{"formula": "Rb2EuCl4", "sg": "I4/mmm", "xc": "r2SCAN+rVV10", "electron DOS effective mass [m_e]": 0.31, "300 K effective density of conduction-band states N_C [cm^-3]": 4.3e+18, "E(next same-spin CB) − E(lowest CB) [eV]": 0.15, "E_CBM(opposite spin) − E_CBM [eV]": 0.06, "m_h* [m_e]": 20, "density-of-states mass m_d* for holes [m_e]": 18}
{"formula": "ScSn₂Zr", "sg": "#13", "xc": "r²SCAN", "Sc-3d N(E_F) per eV per Sc atom": 0.48, "Zr-4d N(E_F) per eV per Zr atom": 0.44, "Sn-5s N(E_F) per eV per Sn atom": 0.005, "Sn-5p N(E_F) per eV per Sn atom": 0.11}
{"formula": "BHf₂InZr", "sg": "#123", "xc": "r²SCAN", "plasma frequency [eV]": 3.58, "root-mean-square Fermi velocity [×10⁵ m/s]": 4.41, "resistivity–mean free path product (ρλ) [×10⁻¹⁶ Ω m²]": 17.2, "lowest Drude plasma frequency [eV]": 3.57, "largest intraband plasma frequency [eV]": 3.61, "product of resistivity and electron mean free path along the most favourable axis [×10⁻¹⁶ Ω m²]": 17.0}
{"formula": "SrMgAg2Ge", "sg": "Imm2", "xc": "r²SCAN", "bulk elastic modulus [GPa]": 54}
{"formula": "Ba₂O₆PtZr", "sg": "#225", "xc": "r2SCAN + SOC", "SOC-induced valence-band spin splitting [meV]": 0.00, "valence-band spin-splitting coefficient α [eV Å]": 0.00, "energy separation of the spin-split conduction bands [meV]": 0.00, "coefficient α of the linear-in-k spin splitting in the conduction band [eV Å]": 0.00}
{"formula": "Au₂CuPd₂", "sg": "#12", "xc": "r²SCAN", "Pd-4d N(E_F) per eV per Pd atom": 0.38, "Cu-3d N(E_F) per eV per Cu atom": 0.086, "Au-5d N(E_F) per eV per Au atom": 0.11}
{"formula": "CaPd3P2", "sg": "C2/m", "xc": "r²SCAN", "4d-projected electron count per Pd site in the occupied bands": 9.2, "Pd 4d-band center vs. E_F (occupied states) [eV]": -3.63, "3p-projected electron count per P site in the occupied bands": 3.9, "P 3p-band center vs. E_F (occupied states) [eV]": -4.18}
{"formula": "Cl₂I₄Rb₂Tc", "sg": "#12", "xc": "HSE06", "calculated energy band gap [eV]": 1.93}
{"formula": "Co₄Ge₂ScSn₄", "sg": "#121", "xc": "r²SCAN", "average volume per atom [Å3/atom]": 16.9}
{"formula": "CaIn₂Mg₄", "sg": "#136", "xc": "r²SCAN", "imaginary part of the interband dielectric function at 3 eV": 9.0, "imaginary part of the interband dielectric function at 5 eV": 2.8}
{"formula": "LaNpP₄Sr₂", "sg": "#10", "xc": "r2SCAN+rVV10", "average volume per atom [Å3/atom]": 26.9}
{"formula": "AcH₈Li₂Rh", "sg": "#164", "xc": "r²SCAN", "1s-projected electron count per H site in the occupied bands": 1.2, "barycentre of the filled part of the H 1s band referenced to the valence band edge E_v [eV]": -2.34}
{"formula": "In2GeTe6", "sg": "C2/c", "xc": "r2SCAN+rVV10", "hydrostatic pressure coefficient of the energy gap [meV/GPa]": -150, "calculated change in band gap per unit volumetric strain [eV]": 1.56, "hydrostatic bulk modulus [GPa]": 10.4}
{"formula": "Ba3VBS7", "sg": "Pnma", "xc": "r2SCAN+rVV10 shifted to the HSE06 gap", "calculated energy difference ΔE (absorption onset minus band gap) [eV]": 0.17, "E_onset (direct absorption, α = 10/μm) [eV]": 2.88, "α_dir(589 nm) [per μm]": 0.00, "ideal solar conversion efficiency of a 0.5 micron thick PV cell without phonon-assisted absorption [%]": 13.9}
{"formula": "O₁₃P₃RhSi₂", "sg": "#150", "xc": "r²SCAN", "electric field gradient V_zz at Rh [×10²¹ V/m²]": 0.187, "EFG asymmetry parameter η at the Rh site": 0.00}
{"formula": "BaBi3", "sg": "Pm-3m", "xc": "r2SCAN+rVV10", "5p-projected electron count per Ba site in the occupied bands": 6.0, "Ba 5p-band center vs. E_F (occupied states) [eV]": -13.64, "6s-projected electron count per Bi site in the occupied bands": 1.9, "Bi 6s-band center vs. E_F (occupied states) [eV]": -10.58, "6p-projected electron count per Bi site in the occupied bands": 3.5, "Bi 6p-band center vs. E_F (occupied states) [eV]": -2.23}